{"formula": "CdTe(1 1 0)", "case": "4.7 Å thick film", "xc": "HSE06@PBE", "computed E_g^dir [eV]": 2.631, "experiment": "bulk CdTe (cubic, F-43m): band gap 1.44 eV (direct)"}